PBE+D3 gives Cs3KPb2O6 (Pm) (remark: doubtful: it includes the strain energy of another functional's geometry) a formation energy of -1.27 eV per atom. WC predicts that a (11-20) slab of rhombohedral dibarium nitride (R-3m, #166) (9.9 Å thick film) (remark: doubtful: it includes the strain energy of another functional's geometry) has a surface energy of 0.33 J/m². DFT-PBEsol gives a (11-20) slab of rhombohedral ZrRuN2 (R-3m, #166) (5.0 Å thick film) a work function of 4.29 eV. DFT-PBEsol predicts that Ag at the Ir position in tetragonal LaIrIn5 (P4/mmm, #123) (site fraction 1/4) has a substitution energy of 0.93 eV. r2SCAN+D3(BJ) predicts that the (100) surface of SiGeO4 (P21) (4.4 Å film) has an ionization potential of 8.75 eV. PET-MAD-S 1.6 (machine-learned potential) gives rhombohedral Li2HCl (R-3m, #166) a shear modulus (Hill average) of 14.63 GPa, a Young's modulus (Hill average) of 37.92 GPa, an elastic constant C11 of 64.57 GPa, an elastic constant C12 of 28.49 GPa, an elastic constant C13 of 7.57 GPa and an elastic constant C33 of 64.86 GPa. DFT-PBEsol predicts that neutral antisite Al on the As sublattice in rhombohedral ordered AlP0.5As0.5 (R3m, #160) (+1.2% biaxial strain in the (0001) plane (cubic {111}), 28-atom supercell) has a mean outward shift of the defect site's first shell of neighbours of 0.100 Å and a largest shift of a host atom of 0.124 Å. EAM (force field) predicts that tetragonal PtAu (P4/mmm, #123) has a shear modulus (Hill average) of 37.14 GPa, a Young's modulus (Hill average) of 105.4 GPa, an energy of mixing from Pt and Au in the Fm-3m structure of 191.3 meV/atom, a Poisson's ratio (Hill average) of 0.419, a longitudinal speed of sound in a polycrystal of 3.611 km/s and a transverse speed of sound in a polycrystal of 1.350 km/s. revTPSS gives rhombohedral CdAl2SO3 (R-3m, #166) a computed widest gap near the Fermi level of 1.706 eV and a computed gap between filled and empty levels of 1.706 eV. DFT (LDA) predicts that TiMoGe2Si2 (F222) has a density of states within about 0.2 eV of the Fermi level of 0.489 states/eV per atom. DFT-PBEsol gives the (010) surface of IrBi2 (P21/c) (3.4 Å film) a mean distance to the nearest neighbour of 2.614 Å, a distance between the film's outermost nuclei of 2.856 Å and a shortest distance between two atoms of 2.595 Å. PET-MAD-S 1.6 (machine-learned potential) predicts that a (010) slab of FeB-type hafnium monosilicide (Pnma, #62) (5.7 Å thick film) has a surface energy of 2.02 J/m². DFT-PBE predicts that a neutral C vacancy in LaB4C2 (Amm2) (28-atom cell, from the pure elements) has a formation energy of -0.08 eV. optB88-vdW gives Sc at the Ti position in 1T-titanium diselenide ((0001)-oriented, in-plane biaxial strain of -3.6%, 1 of 9 sites doped) a density of states within about 0.4 eV of the Fermi level of 0.331 states/eV per atom. DFT (r2SCAN) predicts that a neutral vacancy on the Si sublattice (site 1 of 2) in tetragonal HfThSi2O8 (I-4m2, #119) (36-atom supercell) has a mean outward shift of the defect site's first shell of neighbours of -0.236 Å and a largest shift of a host atom of 0.566 Å. DFT-PBEsol gives a (110) slab of monoclinic ordered W0.5Mo0.5Si2 (C2/m, #12) (5.9 Å thick film) a density of states within about 0.2 eV of the Fermi level of 0.623 states/eV per atom. PET-OMat-S (machine-learned potential) gives a (10-10) slab of hexagonal TiCrP (P-62m, #189) (5.5 Å thick film) a surface energy of 2.35 J/m². PBE+D3(BJ) predicts that Cl at the S position (site 2 of 3) in trigonal ordered PtS1.5Te0.5 (P3m1, #156) (site fraction 1/12) has a density of states within about 0.4 eV of the Fermi level of 0.282 states/eV per atom. DFT-PBEsol predicts that N at the C position in trigonal SnSi2CGe2 (P3m1, #156) (site fraction 1/4) has a substitution energy of -0.99 eV. PBE+D3(BJ) predicts that Cl at the S position (site 3 of 4) in orthorhombic VW2NbS8 (Pmm2, #25) (site fraction 1/16) has a density of states within about 0.4 eV of the Fermi level of 0.379 states/eV per atom and a spin polarisation near the Fermi level of -6.34 %. PW91 predicts that Au at the Pd position (next to 2 Pd, 2 Pt and 6 Si) in monoclinic PtPd2NiSi4 (Pm, #6) (with 25% gold) has a density of states within about 0.4 eV of the Fermi level of 0.296 states/eV per atom. MACE-MPA-0 (machine-learned potential) predicts that a neutral Sb vacancy in InGa2SbAs2 (P3m1) (24-atom cell, from the pure elements) has a formation energy of 2.16 eV. DFT-PBEsol gives L12-ordered CuPt3 a transverse speed of sound in a polycrystal of 2.097 km/s and an elastic Debye temperature of 290.2 K. DFT (LDA) predicts that a (11-20) slab of trigonal ordered CuIn0.5Al0.5Se2 (P-3m1, #164) (5.9 Å thick film) has an ionization potential of 5.67 eV.